Calculations on Sn2GeSe6 (space group P-31m) (+2.4% biaxial strain in the (0001) plane, other dimensions held) with rev-vdW-DF2 yield a lowest ω_opt(Γ) (< 0 if imaginary) of 50.42 1/cm.